r2SCAN+rVV10 predicts that In8Ga4Sb5P7 [#5] has a formation energy of -0.25 eV per atom. DFT (r2SCAN) gives Pd2Co3NiSn8 [P1] a formation energy of -0.13 eV per atom.